DFT results

Crystal & System & Functional & Remark & Contribution of the assigned motion to the band [%] \\
\hline
α-cristobalite SiO2(101) with 4.9 single silanols per nm² & band of the rock of CH3 bonded to Si (mixed with the antisymmetric Si-C stretch of CH3 bonded to Si; the 3rd highest in wavenumber of 3 such; 2 modes per cell) at the reacting site before the step O-SiMe3* + MoO2Cl2 → O-MoO2Cl* + SiMe3Cl (earlier: SiMe3(NMe2) binds at O-H and loses NMe2 as HNMe2), 1.6 nm² cell & r2SCAN+rVV10 & less sure, as it couples to atoms that were held & 64 \\